Calculated properties

| compound | case | functional | remark | result |
|---|---|---|---|---|
| C₂H₅ adsorbed on the (0001) face of ruthenium with an existing adlayer of 2.5 acac/nm² | 1.59 nm² cell, acac: acetylacetonate | optB88-vdW//rev-vdW-DF2 | the same calculation in rev-vdW-DF2 missed its lab check on clean surfaces | formation energy referenced to gas-phase CH₄ and H₂ 1.04 eV |
| CHCCHC adsorbed on Al/Cu-terminated θ-CuAl2(101) | - | r2SCAN+rVV10//rev-vdW-DF2 | the same calculation in rev-vdW-DF2 missed its lab check | formation energy referenced to gas-phase CH₄ and H₂ 7.04 eV |
| MoCp(NO) adsorbed on Mo(111) | - | rev-vdW-DF2 | this method missed its lab check; some starts fell apart, so it may be short-lived | ΔE_form, energy zero set by solid Mo and CH₄, NH₃, H₂O and H₂ gases 4.71 eV |
| CH2CH2OH adsorbed on Ir(111) precovered with 2.9 CH2CHCH2 per nm² | 1.03 nm² cell | optB88-vdW//rev-vdW-DF2 | the same calculation in rev-vdW-DF2 missed its lab check on clean surfaces | formation energy relative to CH₄(g), H₂O(g) and H₂(g) 1.56 eV; shift in adsorption energy vs. the clean surface (positive if weaker) 0.43 eV |